HSE predicts that tetragonal ReMo$_2$W in P4/mmm, tetragonal (remark: doubtful) has a density of states N(E) averaged over approximately E$_F$ ± 0.2 eV of 0.592 states/eV per atom and a Fermi velocity averaged over the Fermi surface of 6.026 10⁵ m/s.
rVV10 predicts that monoclinic SnZrSe$_4$ in P2/m, monoclinic has a density of states N(E) averaged over approximately E$_F$ ± 0.2 eV of 0.296 states/eV per atom, a G$_{Hill}$ of 14.32 GPa, an E$_{Hill}$ of 37.77 GPa and a Poisson's ratio from the Hill-averaged bulk and shear moduli of 0.319.
rev-vdW-DF2 predicts that hexagonal niobium monosulfide in P$\bar{6}$m2, hexagonal ((10$\bar{1}$0) in-plane biaxial strain of -1%) has a density of states N(E) averaged over approximately E$_F$ ± 0.2 eV of 0.618 states/eV per atom, a Fermi velocity averaged over the Fermi surface of 5.642 10⁵ m/s, an E$_{strained}$ − E$_{unstrained}$ of 3.416 meV per atom and an average in-plane normal stress (+ tensile, − compressive) of -3.608 GPa.
HSE12s predicts that B1 indium phosphide has a density of states N(E) averaged over approximately E$_F$ ± 0.2 eV of 0.426 states/eV per atom and a Fermi velocity averaged over the Fermi surface of 7.976 10⁵ m/s.
rev-vdW-DF2 predicts that tetragonal AlPd$_2$Pt in P4/mmm, tetragonal (lattice parameters set to PtPd$_2$In values) has a density of states N(E) averaged over approximately E$_F$ ± 0.2 eV of 0.865 states/eV per atom and a Fermi velocity averaged over the Fermi surface of 3.366 10⁵ m/s.
r²SCAN predicts that trigonal TaSi$_2$C$_3$ in P3m1, trigonal has a density of states N(E) averaged over approximately E$_F$ ± 0.2 eV of 0.346 states/eV per atom.
r²SCAN gives monoclinic chromium diarsenide in C2/m, monoclinic (+3% strain applied along the [001] axis) a density of states N(E) averaged over approximately E$_F$ ± 0.2 eV of 0.297 states/eV per atom, an E$_{strained}$ − E$_{unstrained}$ of 8.939 meV per atom and a uniaxial stress σ (positive in tension) of 6.479 GPa.
AM05+SOC gives tetragonal RuCrVTa in P4mm, tetragonal a density of states N(E) averaged over approximately E$_F$ ± 0.2 eV of 0.480 states/eV per atom.